Formula & Symmetry & System & Method & Defect formation energy E^f for a mid-gap Fermi level [eV] \\
\hline
1T-HfS2 & P-3m1 & Sc on Hf's site, in the growth that favours it most & r²SCAN+rVV10 with HSE06 band edges & 0.28 \\